Relaxed structures from a DFT study of HfCp(NMe2)3 adsorbed on hydroxylated monoclinic ZrO2(-111), with 4.5 bridging OH per nm²

They can include metastable forms and reference structures, such as a clean host or a free molecule. Learned potentials proposed many of the starting structures, and made any amorphous part.

A slab (C11H35HfN3O78Zr36), relaxed in r2SCAN+rVV10 with the first 45 atoms held:
164
Lattice="11.9703 0 0 -4.9808 11.1149 0 0 0 34" pbc="T T F"
H 0.136 2.003 5.001
H 6.455 5.707 5.001
H 0.808 9.414 5
H 7.439 2.711 5.131
H 1.79 6.416 5.131
H -3.862 10.115 5.135
O -0.314 2.757 5.399
O 6.005 6.461 5.4
O 0.357 10.167 5.4
O 7.946 3.331 5.665
O 2.297 7.037 5.664
O -3.355 10.739 5.665
O 10.665 0.424 6.316
O 5.014 4.129 6.315
O -0.636 7.834 6.316
O 4.149 0.677 6.63
O 8.146 0.699 6.563
Zr 9.684 2.355 6.648
O -1.501 4.382 6.631
O 2.496 4.404 6.561
Zr 4.033 6.059 6.648
O -3.155 8.109 6.562
O 4.819 8.087 6.63
Zr -1.617 9.764 6.647
Zr 3.741 2.632 7.046
Zr -1.91 6.337 7.046
Zr 4.411 10.042 7.046
Zr 6.226 0.108 7.101
Zr 0.575 3.813 7.1
Zr 6.894 7.518 7.101
O 1.75 2.014 7.175
O 8.07 5.719 7.178
O 2.42 9.424 7.178
Zr 0.501 0.4 7.405
Zr 6.821 4.106 7.405
Zr 1.17 7.811 7.405
O 5.89 2.14 7.743
O 0.24 5.845 7.743
O 6.559 9.55 7.743
O -0.659 2.231 8.026
O 5.661 5.936 8.027
O 0.011 9.641 8.027
O 8.57 3.07 8.241
O 2.919 6.775 8.241
O -2.731 10.48 8.24
O 3.796 3.01 8.978
O -1.865 6.696 8.988
O 4.472 10.428 8.999
O 6.692 0.189 9.316
O 1.019 3.898 9.307
O 7.355 7.597 9.34
O 0.242 0.318 9.546
O 6.569 4.017 9.543
O 0.914 7.729 9.544
Zr 5.567 2.024 9.839
Zr -0.092 5.734 9.835
Zr 6.21 9.46 9.892
O 4.249 0.47 10.021
O 4.919 7.877 10.022
O -1.404 4.163 10.076
Zr -0.274 2.336 10.178
Zr 6.041 6.037 10.164
Zr 0.395 9.752 10.16
Zr -2.679 10.968 10.247
Zr 8.62 3.528 10.279
Zr 2.971 7.265 10.252
O 9.747 1.728 10.428
O 4.088 5.44 10.391
O -1.569 9.135 10.393
Zr 8.46 0.145 10.611
Zr 2.777 3.873 10.56
Zr -2.879 7.571 10.585
O 1.782 1.884 10.861
O 8.105 5.531 10.922
O 2.469 9.295 10.885
O 7.297 1.981 11.1
O 1.645 5.696 11.09
O -3.992 9.418 11.124
O 4.552 2.942 11.409
O -1.107 6.611 11.417
O 5.236 10.319 11.505
O -0.246 2.752 12.231
O 6.079 6.494 12.191
O 0.441 10.191 12.169
O 3.328 7.336 12.371
O -2.32 11.084 12.383
O 8.952 3.566 12.547
O 8.17 0.089 12.737
O 2.438 3.754 12.659
O -3.241 7.45 12.675
Zr 1.529 1.77 13.005
Zr 7.814 5.466 13.042
Zr 2.175 9.178 13.006
O 0.26 0.179 13.329
Zr 7.673 2.022 13.347
Zr 2.135 5.79 13.3
Zr -1.055 6.979 13.343
O 0.941 7.576 13.258
Zr -3.541 9.495 13.298
Zr 4.556 3.257 13.357
O 6.58 3.862 13.437
O 5.705 1.445 13.581
Zr 5.263 10.697 13.573
O -1.482 8.911 13.722
Zr -1.257 3.619 13.847
O 0.197 5.2 13.814
O 4.173 5.229 13.782
Zr 4.959 7.247 13.768
O 6.498 8.898 13.842
Zr -0.686 10.963 13.763
O -2.321 5.469 14.046
O 3.974 9.134 14.035
O 3.289 1.794 14.145
O 9.779 1.625 14.241
O 0.502 2.581 14.74
O 1.058 9.991 14.691
O 6.697 6.318 14.759
O 2.984 6.839 15.024
O -2.522 10.543 15.012
H 1.041 3.111 15.333
H 7.196 6.978 15.252
H 2.063 0.205 15.42
H 2.511 7.585 15.41
H 1.47 10.5 15.409
O 7.619 1.887 15.455
H 0.172 0.639 15.937
H 6.772 1.882 15.946
H 8.028 4.277 15.881
H 7.283 9.982 15.92
N 5.321 10.742 16.11
N 10.045 3.632 16.18
H -0.194 4.895 16.162
H 5.335 8.634 16.244
H 9.155 5.562 16.306
C 6.767 10.832 16.372
Hf 9.37 1.536 16.542
C 8.899 4.517 16.49
H 3.751 9.382 16.496
C 4.814 9.496 16.688
C -0.722 4.202 16.83
H 4.505 0.587 16.862
H -0.041 3.412 17.147
C 5.479 0.79 17.294
H 1.464 9.908 17.31
H 7.01 10.825 17.436
H 8.59 4.432 17.539
C 1.523 10.971 17.498
H -0.986 4.776 17.719
C 5.911 2.04 17.8
H 5.342 2.96 17.792
H 4.983 9.429 17.768
C 7.596 0.522 18.11
C 7.201 1.879 18.324
N 10.297 1.712 18.431
H 8.391 0.014 18.638
H 9.755 3.725 18.841
H 5.698 10.765 18.774
H 7.749 2.621 18.884
C 10.688 0.606 19.287
C 10.212 2.862 19.315
H -0.27 0.749 19.696
H -0.767 3.171 19.682
H 10.011 0.513 20.152
H 9.607 2.629 20.206

The free adsorbate (C11H23HfN3), relaxed in r2SCAN+rVV10:
38
C11H23HfN3
Hf -0.327 -0.065 0.002
C -2.675 0.842 0.282
C -2.737 0.028 -0.876
C -2.511 -1.308 -0.485
C -2.301 -1.326 0.913
C -2.406 0.005 1.389
H -2.794 1.915 0.311
H -2.924 0.364 -1.884
H -2.481 -2.162 -1.144
H -2.087 -2.196 1.517
H -2.29 0.322 2.414
C 1.517 2.196 -0.829
N 0.172 1.664 -0.989
C -0.581 2.531 -1.87
H 2.054 2.23 -1.79
H 1.493 3.225 -0.439
H 2.1 1.588 -0.135
H -0.621 3.561 -1.479
H -0.12 2.59 -2.867
H -1.603 2.181 -1.998
C 1.802 -1.371 -1.715
N 0.624 -1.627 -0.905
C 0.335 -3.043 -0.881
H 2.031 -0.304 -1.753
H 2.684 -1.892 -1.314
H 1.663 -1.717 -2.75
H 1.193 -3.616 -0.501
H -0.517 -3.263 -0.237
H 0.112 -3.433 -1.887
C 1.762 -0.833 2.244
N 0.84 0.118 1.665
C 0.669 1.274 2.519
H 1.41 -1.209 3.217
H 1.894 -1.686 1.577
H 2.749 -0.378 2.417
H -0.012 1.999 2.062
H 1.625 1.791 2.692
H 0.262 1.007 3.508
